Simulation summary

Formula & Space group & Method & Result \\
\hline
Pt5GeSb & P4/mmm & r2SCAN meta-GGA & nearest-neighbour bond length d(Pt–Ge) 2.52 angstrom; nearest-neighbour bond length d(Pt–Sb) 2.83 angstrom \\
BiCaSbO$_{6}$ & P$\bar{3}$1c, #163 & r2SCAN meta-GGA & nearest-neighbour bond length d(Sb–O) 2.00 angstrom; nearest-neighbour bond length d(Bi–O) 2.11 angstrom; nearest-neighbour bond length d(Ca–O) 2.41 angstrom \\